1. 2H-WSe2 (P63/mmc) with Mn on 4.17% of the W sites (6.7×10²⁰ cm⁻³), bulk layered crystal, periodic array of neutral dopants, at the undoped r2SCAN+rVV10 lattice, site symmetry mm2, no spin-orbit coupling: r²SCAN on r²SCAN+rVV10 geometries (remark: not checked against measurements; another form is close in energy, and other methods may prefer it; the valence band edge is ill-defined) doping-induced energy shift of the lowest VBM sublevel, majority spin -0.198 eV, majority-spin VB edge spectral weight in the lowest split component 62 %, doping-induced energy shift of the second-lowest VBM sublevel, majority spin 0.267 eV, VBM spectral weight in the second lowest of its split levels (majority spin) 24 %, change in energy on doping of the third-lowest level split from the valence band edge, majority spin 0.575 eV, third-lowest split VB-edge level spectral weight, majority spin 11 %
2. antimony(III) telluride (Sb2Te3), knocked-on tellurium atom, tetradymite structure, bonded to 3 Sb, 140-atom cell at 0 K, at r2SCAN+rVV10's lattice, kicked about 3° off the line of one of its bonds, away from that neighbour, 86° from pointing at a bonded neighbour, 122° from the c axis, on a line that passes 1.2 Å from the Te atom 3.7 Å ahead, one trajectory after a recoil of 11.9 eV: r²SCAN molecular dynamics kinetic energy of the primary knock-on atom at 885.47 fs 0.15 eV
3. MoO2I2* → MoO2I* + I* on Mo(321) precovered with 10.8 H/nm², 1.11 nm² cell: rev-vdW-DF2 (remark: the layer rearranges into a higher form than its reference, and a lower one may exist) d(Mo–I) at the transition state for the bond being cleaved 3.27 Å, ν‡ (magnitude of the imaginary frequency, fixed slab) 35 cm^-1, total net Bader charge of the adsorbed species in the TS geometry -2.06 e, ΔZPE‡ (forward) -0.01 eV
4. a shorted capacitor of wurtzite Al0.67Sc0.33N (0001) on Pt(111) and under Hf-ended HfN(111), 8 cation planes thick, ordered alloy with zigzag chains of the rarer cation, fcc Pt and rock-salt HfN strained to fit the film, abrupt single-domain model, at the bottom electrode: TASK on r²SCAN+rVV10 geometries (remark: the same calculation in r2SCAN+rVV10 missed its lab check; includes any change in the interface's bonding) change in electron Schottky barrier height on polarization reversal (P away from minus toward the electrode) -0.63 eV
5. monoclinic hafnia, pair made of a Sr substitutional on Hf and a N substitutional on O, in its lowest form at each charge: HSE06 hybrid DFT (remark: not checked against measurements) relaxation volume of the defect with charge +2, electron chemical potential at the VBM 12.6 Å³, V_rel (q = +2, EF = CBM) 12.7 Å³
6. As dangling bond, backed by one As, one Ga and one In, where Se replaces the As, near the interface of Al2O3 on In0.5Ga0.5As(001) with As termination, 0.9 Å into the In0.5Ga0.5As from interface 1, the upper As-terminated (001) face of In0.5Ga0.5As against Al2O3: TASK (remark: one site in one model; one charge is only metastable; includes a wider rearrangement of the stack; the same calculation in HSE06 missed its lab check) -1/-2 trap level above the In0.5Ga0.5As valence band edge -0.14 eV
7. F interstitial in amorphous Ga-Zn-O (Ga:Zn = 2:1), at a site where it rests at charge -1 as a fluoride ion, with F bonded to Zn at 2.01 Å, Ga at 2.07 Å, Zn at 2.20 Å, Fermi level at the conduction band minimum, against ½F2: r2SCAN meta-GGA (remark: a learned potential made the glass; not checked against measurements; one site in one model; includes a lasting rearrangement of the glass) formation energy in charge state -1 -3.49 eV
8. 4H-SiC in P63mc, Ta on C's site, 4H polytype, quasi-cubic (k) C site, charge +3, Ta relaxed off the site, like an interstitial beside a vacancy: HSE06 hybrid DFT (remark: from a small supercell, whose images affect the defect strongly) smallest eigenvalue of the on-site force-constant matrix of Ta 27.6 eV/Å², middle eigenvalue of the on-site force-constant matrix of Ta 40.7 eV/Å², largest eigenvalue of the on-site force-constant matrix of Ta 41.2 eV/Å²
9. amorphous mixed oxide of indium, gallium and zinc in the atomic proportions 1:3:2, In atom (neighbours O at 2.07, 2.14, 2.14 and 2.21 Å; H at 1.84 Å; nearest metal Ga at 2.98 Å; 1.84 Å from the defect) at interstitial H (charge -1; as H on metal; nearest metals In at 1.8 Å, In at 2.3 Å, Ga at 2.4 Å, Ga at 2.7 Å and Ga at 3.1 Å): HSE06 on r²SCAN geometries (remark: such values missed their lab check, which had only other elements; a learned potential made the glass; usually not the lowest form at this charge; includes a lasting rearrangement of the glass) quadrupole coupling constant C_Q of ¹¹⁵In 191 MHz, quadrupolar asymmetry parameter ηQ 0.67
10. amorphous mixed oxide of indium, gallium and zinc in the atomic proportions 2:1:2, Zn atom (bonded to 4 O; 3.57 Å from the defect) at an O vacancy (charge 0; the missing O was bonded to 1 Ga and 3 Zn; nearest metals Zn at 1.2 Å, Ga at 1.9 Å, Zn at 2.3 Å, Zn at 2.6 Å and Zn at 3.6 Å): r2SCAN meta-GGA (remark: such values missed their lab check; a learned potential made the glass; the sign means little, as η is near 1) ⁶⁷Zn NMR quadrupolar coupling parameter C_Q 22.5 MHz, quadrupolar asymmetry parameter ηQ 1
11. diffusion of Zn through the fcc Rh lattice: DFT (PBEsol) (remark: the same calculation in r2SCAN missed its lab check) diffusion activation energy Q, including any defect formation 3.81 eV
12. Ge(100)-(2×1), with one SH and one H on each dimer, and every SH on the same side of the row, O atom (in ClMoO2; bonded to Mo; one of 2 alike) of the adsorbed product of the step S-H* + MoO2Cl2 → S-MoO2Cl* + HCl, coverage 0.78 per nm²: PBEsol ΔSCF on r²SCAN+rVV10 geometries (remark: its lab check passed, but had no case like this; the product may have lower forms; less sure, as electrons probably drifted into a level that the hole pulls down) O 1s core ionization energy (relative to the vacuum level of the surface with no adsorbate, calibrated using one experimental peak) 535.59 eV